First-principles data

Crystal & Space group & Functional & Mass per unit volume [g/cm^3] & Energy above the lowest-energy combination of other phases [meV/atom] & Cohesive energy per atom [eV/atom] & expt. \\
\hline
rock-salt scandium(III) nitride & #225 & r2SCAN+rVV10 & 4.33 & -289 & 6.76 & density 4.21 g/cm³ (cubic, theoretical density), cohesive energy 6.7 eV per atom (rock-salt) \\